r2SCAN+rVV10 run on BiLaPdS5 (space group Pmmn, No. 59) finished: crystal density = 5.81 g/cm³, formation energy ΔE_cp relative to the most competing phases = 175 meV per atom, cohesive energy (E_coh) = 4.23 eV/atom
r2SCAN meta-GGA run on Al2NbO5 (space group P-1, No. 2) finished: crystal density = 4.40 g/cm³, formation energy ΔE_cp relative to the most competing phases = 72 meV per atom, cohesive energy (E_coh) = 6.52 eV/atom
r2SCAN meta-GGA run on AlCl4O2W (space group C2/m, No. 12) finished: crystal density = 4.06 g/cm³, formation energy ΔE_cp relative to the most competing phases = 60 meV per atom, cohesive energy (E_coh) = 4.63 eV/atom
r2SCAN+rVV10 run on Co3Bi (space group Pmna) finished: crystal density = 9.39 g/cm³, formation energy ΔE_cp relative to the most competing phases = 70 meV per atom, cohesive energy (E_coh) = 4.31 eV/atom, electronic density of states at the Fermi level N(E_F) = 0.56 per eV per atom
r2SCAN+U+rVV10 run on CaInO(AsO4) (space group P-1) finished: crystal density = 4.76 g/cm³
r2SCAN+rVV10 run on BiSbSe3 (space group P2_1/m, No. 11) finished: crystal density = 6.42 g/cm³, formation energy ΔE_cp relative to the most competing phases = 34 meV per atom, cohesive energy (E_coh) = 3.02 eV/atom
r2SCAN meta-GGA run on B5O3N3 (space group Ama2) finished: crystal density = 2.21 g/cm³, formation energy ΔE_cp relative to the most competing phases = 30 meV per atom, cohesive energy (E_coh) = 6.77 eV/atom
r2SCAN meta-GGA run on Mo3Sn2Ti (space group C2/m, No. 12) finished: crystal density = 8.20 g/cm³, formation energy ΔE_cp relative to the most competing phases = 27 meV per atom, cohesive energy (E_coh) = 4.78 eV/atom, electronic density of states at the Fermi level N(E_F) = 0.41 per eV per atom
r2SCAN+rVV10 run on Cu2Ni4Se5 (space group P63/mmc) finished: crystal density = 7.17 g/cm³, cohesive energy (E_coh) = 4.01 eV/atom
r2SCAN meta-GGA run on PtInSi2 (space group P21/c) finished: crystal density = 8.32 g/cm³, formation energy ΔE_cp relative to the most competing phases = 115 meV per atom, cohesive energy (E_coh) = 4.64 eV/atom, electronic density of states at the Fermi level N(E_F) = 0.26 per eV per atom
r2SCAN meta-GGA run on GaRh2Th2 (space group Immm, No. 71) finished: crystal density = 11.53 g/cm³, cohesive energy (E_coh) = 6.01 eV/atom, electronic density of states at the Fermi level N(E_F) = 0.741 per eV per atom
r2SCAN meta-GGA run on Hf5Au4In3 (space group P-43m) finished: crystal density = 12.45 g/cm³, cohesive energy (E_coh) = 4.75 eV/atom, electronic density of states at the Fermi level N(E_F) = 0.124 per eV per atom
r2SCAN meta-GGA run on RuIrSn6 (space group P-1) finished: crystal density = 9.27 g/cm³, formation energy ΔE_cp relative to the most competing phases = 47 meV per atom, cohesive energy (E_coh) = 4.26 eV/atom, electronic density of states at the Fermi level N(E_F) = 0.36 per eV per atom
r2SCAN+U run on O2V (space group Pmn2_1, No. 31) finished: crystal density = 4.65 g/cm³, formation energy ΔE_cp relative to the most competing phases = 5 meV per atom; vs observed: O2V (monoclinic, P21/c): density = 4.65 g/cm³ (X-ray density)
r2SCAN meta-GGA run on SiTi4 (space group C2/m, No. 12) finished: crystal density = 4.51 g/cm³, formation energy ΔE_cp relative to the most competing phases = 32 meV per atom, cohesive energy (E_coh) = 5.08 eV/atom, electronic density of states at the Fermi level N(E_F) = 0.60 per eV per atom
r2SCAN+U run on Cu2ZnMn(AsO4)2 (space group C2/m) finished: crystal density = 5.47 g/cm³
r2SCAN+rVV10 run on RuSTe (space group R-3, No. 148) finished: crystal density = 7.82 g/cm³, formation energy ΔE_cp relative to the most competing phases = 143 meV per atom, cohesive energy (E_coh) = 4.53 eV/atom
r2SCAN+rVV10 run on wurtzite ZnO (space group P63mc) finished: crystal density = 5.77 g/cm³, cohesive energy (E_coh) = 3.93 eV/atom; vs observed: density = 5.68 g/cm³ (zincite, specific gravity), cohesive energy = 3.78 eV per atom (heats of formation)
r2SCAN meta-GGA run on 1T-S2Zr finished: crystal density = 3.59 g/cm³, formation energy ΔE_cp relative to the most competing phases = -62 meV per atom, cohesive energy (E_coh) = 5.64 eV/atom; vs observed: density = 3.87 g/cm³ (hexagonal), cohesive energy = 5.98 eV per atom (heats of formation)
r2SCAN+rVV10 run on Ca2S4Sn (space group P2/m, No. 10) finished: crystal density = 3.39 g/cm³, formation energy ΔE_cp relative to the most competing phases = 229 meV per atom, cohesive energy (E_coh) = 4.30 eV/atom; vs observed: Ca2S4Sn (orthorhombic, Pnma): density = 2.9256 g/cm³ (calculated from X-ray cell)
r2SCAN+rVV10 run on Cl6Cs2MnTl (space group P4/mmm, No. 123) finished: crystal density = 4.17 g/cm³, formation energy ΔE_cp relative to the most competing phases = 22 meV per atom, cohesive energy (E_coh) = 3.33 eV/atom, electronic density of states at the Fermi level N(E_F) = 0.09 per eV per atom
r2SCAN meta-GGA run on Ca2O5Sr3 (space group R-3m, No. 166) finished: crystal density = 4.45 g/cm³, formation energy ΔE_cp relative to the most competing phases = 27 meV per atom, cohesive energy (E_coh) = 5.42 eV/atom
r2SCAN+rVV10 run on MoO7Sn2 (space group P2_1/c, No. 14) finished: crystal density = 6.05 g/cm³, formation energy ΔE_cp relative to the most competing phases = 42 meV per atom, cohesive energy (E_coh) = 5.26 eV/atom, electronic density of states at the Fermi level N(E_F) = 0.08 per eV per atom
r2SCAN meta-GGA run on Ga2O5Ru (space group P2/m, No. 10) finished: crystal density = 5.98 g/cm³, formation energy ΔE_cp relative to the most competing phases = 46 meV per atom, cohesive energy (E_coh) = 4.98 eV/atom
r2SCAN+U+rVV10 run on F3Mo (space group R-3c, No. 167) finished: crystal density = 4.69 g/cm³, formation energy ΔE_cp relative to the most competing phases = -287 meV per atom; vs observed: density = 4.64 g/cm³ (VF3 type, rhombohedral, powder, directly observed density, not X-ray)
r2SCAN+rVV10 run on Hf2O3Se (space group P2_1/m, No. 11) finished: crystal density = 9.41 g/cm³, formation energy ΔE_cp relative to the most competing phases = 71 meV per atom, cohesive energy (E_coh) = 7.32 eV/atom
r2SCAN+rVV10 run on HfO6SnZr (space group P4_2nm, No. 102) finished: crystal density = 7.18 g/cm³, formation energy ΔE_cp relative to the most competing phases = 66 meV per atom, cohesive energy (E_coh) = 6.83 eV/atom
r2SCAN meta-GGA run on Ge3Zr (space group Pm-3m, No. 221) finished: crystal density = 7.08 g/cm³, formation energy ΔE_cp relative to the most competing phases = 391 meV per atom, cohesive energy (E_coh) = 4.41 eV/atom, electronic density of states at the Fermi level N(E_F) = 0.55 per eV per atom
r2SCAN+rVV10 run on PAt3O4 (space group Pbcn) finished: crystal density = 6.28 g/cm³, formation energy ΔE_cp relative to the most competing phases = -64 meV per atom
r2SCAN+rVV10 run on IrSF (space group P41) finished: crystal density = 9.01 g/cm³, formation energy ΔE_cp relative to the most competing phases = 214 meV per atom, cohesive energy (E_coh) = 4.64 eV/atom
r2SCAN+rVV10 run on In2Sn2S5 (space group P21/m) finished: crystal density = 4.93 g/cm³, formation energy ΔE_cp relative to the most competing phases = 10 meV per atom, cohesive energy (E_coh) = 3.72 eV/atom
r2SCAN meta-GGA run on N2Ta (space group C2/m, No. 12) finished: crystal density = 7.78 g/cm³, formation energy ΔE_cp relative to the most competing phases = 56 meV per atom, cohesive energy (E_coh) = 6.92 eV/atom